First-principles data

Within hybrid DFT (HSE06), PbRhTeO6 in P-31c is found to have a sizes of the largest moments within atomic spheres (Rh) of 0.52 μB and a sizes of the largest moments within atomic spheres (O) of 0.12 μB.
Within DFT (r2SCAN), SrAu2Ga in Pnma is found to have a permittivity at 633 nm (ε1) of -3.8 and a permittivity at 633 nm (ε2) of 15.